Simulation summary

| Formula | Space group | Method | Result |
|---|---|---|---|
| Ca2Ga4NiZn3 | P-4m2 | r2SCAN | unscreened plasma energy of free electrons 5.83 eV; least unscreened plasma energy over polarisations 4.59 eV; lowest plasmon 13.29 eV; plasmonic quality −ε1/ε2 at 633 nm 0.83; sunlight absorbed by an opaque piece 33 %; daylight through a 10 nm film 32 % |
| PaBe13 | Fm-3c | r2SCAN | unscreened plasma energy of free electrons 3.07 eV; lowest plasmon 17.84 eV; sunlight absorbed by an opaque piece 44 %; daylight through a 10 nm film 20 %; mean interband ε2 from 800 to 2500 nm 36 |
| WRuRhIr | Pmmm | r2SCAN | unscreened plasma energy of free electrons 5.78 eV; least unscreened plasma energy over polarisations 5.56 eV; plasmonic quality −ε1/ε2 at 633 nm 0.08; sunlight absorbed by an opaque piece 32 %; daylight through a 10 nm film 8 %; width of hyperbolic range 0.00 eV |
| Sc3Pd4Si4 | Immm | r2SCAN | unscreened plasma energy of free electrons 3.06 eV; least unscreened plasma energy over polarisations 2.39 eV; lowest plasmon 17.24 eV; sunlight absorbed by an opaque piece 50 %; daylight through a 10 nm film 24 %; width of hyperbolic range 0.00 eV |